Calculated properties

Crystal & Space group & System & Theory & Remark & Magnetic moment per atom [μB per atom] \\
\hline
intermetallic Zr$_2$TiGa$_2$ & P4/mbm, No. 127 & (100) slab, d$_{slab}$ = 10.5 Å & r²SCAN & - & 0.49 \\
strontium cobalt antimonide SrCo$_2$Sb$_2$ & I4/mmm, No. 139 & (101) slab, d$_{slab}$ = 4.0 Å & r2SCAN+rVV10 & doubtful & 0.80 \\
ordered VNi$_5$As$_{0.5}$P$_{0.5}$ & I4/mmm, No. 139 & - & LDA & - & 0.10 \\
zirconium vanadium tin selenide ZrVSnSe$_6$ & Cm, No. 8 & two-dimensional (2D) nanosheet, 1 ML & LDA & - & 0.11 \\
intermetallic FePd$_6$Zn$_5$ & C2/m, No. 12 & - & r²SCAN & - & 0.30 \\
VSi$_2$O$_6$ & C2/c, No. 15 & - & r²SCAN & - & 0.11 \\
iron iridium boride FeIrB & Fdd2, No. 43 & (100) slab, d$_{slab}$ = 8.4 Å & r²SCAN & - & 0.99 \\
intermetallic Fe$_7$Pt$_6$ & R$\bar{3}$m, No. 166 & (10$\bar{1}$1) slab, d$_{slab}$ = 4.1 Å & r²SCAN & - & 1.86 \\
intermetallic NiAgCu$_4$ & P$\bar{3}$m1, No. 164 & (11$\bar{2}$0) slab, d$_{slab}$ = 7.8 Å & vdW-DF-C09 & - & 0.05 \\
ErPdBi & F-43m & - & HSE06 & - & 1.00 \\
intermetallic Fe$_5$Co$_3$ & I4/mmm, No. 139 & - & HSE06 & - & 2.44 \\
rubidium magnesium chromium hydride Rb$_2$MgCrH$_6$ & P$\bar{3}$m1, No. 164 & - & r²SCAN & - & 0.20 \\